Simulation summary

cyclic adsorbate cyclo[CH(CH₃)CH₂CH₂CH₂CH₂] on a Rh(100) slab by RPBE//rev-vdW-DF2 (remark: the same calculation in rev-vdW-DF2 missed its lab check) → E_ads (negative if bound) 0.32 eV, formation energy ΔEf with respect to gaseous CH₄ and H₂ 5.17 eV